First-principles data

r²SCAN run on magnesium at the coincidence-lattice interface of rhodium (111) with the tantalum-terminated (0001) face of WC-type TaN, A = 1.00 nm² per solute, coincidence lattice of 16:13 surface meshes, azimuthal rotation 13.9°, TaN strained by 1.5% and 1.5% (remark: not checked against measurements; an idealized interface, with no sites tried inside the TaN; the host has moments that may be an artifact; the conductor would break within itself first) finished: free-surface segregation energy from a substitutional site in bulk Rh (negative if bound) (solute on the Rh fracture surface) = -0.76 eV